Computed values

| crystal | symmetry | theory | electron band mass [m_e] |
|---|---|---|---|
| triclinic perovskite bismuth nickelate | - | r²SCAN+U | 1.70 |
| MnInSnCl5 | C2/c, monoclinic | r²SCAN+U+rVV10 | 1.10 |
| Sm3BiO7 | Cmcm, orthorhombic | r²SCAN | 0.71 |
| Tl2PbTa2O7 | I4/mmm, tetragonal | r²SCAN | 0.50 |
| BaBi6O4(PO4)4 | P-1, triclinic | r²SCAN | 1.40 |
| FeBr2 | Ibam | r²SCAN+U+rVV10 | 18.00 |
| Na3PuS4 | P2/c, monoclinic | r²SCAN | 3.70 |
| CsRb2AsF6 | P21/c | r²SCAN | 2.50 |
| LiPuI3 | P21/m | r²SCAN+rVV10 | 17.00 |
| KCaScBr6 | P-31c | r²SCAN+rVV10 | 24.00 |
| HoY2Ag3S6 | C2/m, monoclinic | r²SCAN+rVV10 | 1.20 |
| Rb3LaF6 | C2/m, monoclinic | r²SCAN | 0.57 |